According to r2SCAN+rVV10, a (001)-oriented SnSiS3 surface in P1, triclinic has an ionisation energy I at the semilocal level of 5.35 eV and an electron affinity at the semilocal level of 3.30 eV.